thermally activated (plasma-free) ALD of NiSi on NiSi(111) exposing both Ni and Si, half-cycles in the order NiCl₂, SiH₂I₂ (doses: 10 Pa for 2 s then 100 Pa for 10 s, with 5 s purges) was studied in a mean-field microkinetic model on rev-vdW-DF2 (worse than guessing on published processes) (remark: this model missed its lab check; growth may be false or begin too cold, as the functionals may put it too far downhill; growth from the precursor alone may be false; some by-products' volatility is assumed; by-products leave only because the model's crowding weakens their binding; unlimited, CVD-like growth from an endless supply of gas, off the film's composition, with solid NiCl2 favoured; growth may be false, as a reactant would probably just condense), where its net Ni growth per cycle (200 °C) equals 0.73 atoms/nm² and its net Si growth per cycle (200 °C) equals 0.00 atoms/nm². Within r2SCAN+rVV10, the ligand transfer O* + Htfac → O-H* + tfac* (tfac = trifluoroacetylacetonate), which hands tfac to a top Sn atom (originally bonded to 5 O) on clean rutile SnO₂(110) surface (1.29 nm² slab cell) (remark: not checked against measurements; sensitive to the slab's thickness) is found to have an adsorption energy before reaction (negative if bound) of -1.95 eV and a reaction energy (from the separated reactants to the product) of -3.18 eV. the decomposition of *(CH₃)₂NNH₂ to *N(CH₃)₂ and *NH₂ on CH₂CHCH₂-modified Ru(0001) (CH₂CHCH₂ coverage 2.9 nm⁻²) (slab cell with a surface area of 1.02 nm²) was studied in rev-vdW-DF2, where its N-N distance in the transition state (breaking bond) equals 1.83 Å, its magnitude of the transition state's imaginary frequency (rigid slab) equals 415 cm-1, its net Bader charge on the adsorbate in the transition state equals -0.11 e and its zero-point correction to the forward barrier equals -0.09 eV. Within PBEsol, the band of the Hf-Cl stretch of Cl bonded to Hf and Ir (one mode per cell) at the reacting site after the step HfCl4 → HfCl3* + Cl* on Ir(111) with no preadsorbed species (1.0 nm² per periodic cell) (remark: the product may have lower forms) is found to have a mean length of the stretching bonds of 2.402 Å.